Simulation summary

We ran RPBE//r2SCAN+rVV10 on the removal of one surface atom as SiI2(g) on initially bare Si(111), with adatoms and rest atoms (2×2), after adsorbing 1.3 I per nm² (1.53 nm² cell) (remark: not checked against measurements; a rebuilt layer, which a real surface needn't reach; an upper bound) and found that its E<sub>rem</sub>, lowest value among the sites found, any ligands sourced from the surface is 4.07 eV.
When the removal of one surface atom as RuBr3(g) on Br adsorbed on clean Ru(10-10), coverage 17.4 nm⁻² (0.92 nm² supercell) is calculated with RPBE//r2SCAN+rVV10 (remark: not checked against measurements; a lower structure may exist; a rebuilt layer, which a real surface needn't reach; an upper bound; its electronic state is in doubt), the E<sub>rem</sub>, lowest value among the sites found, any ligands sourced from the surface is 0.32 eV.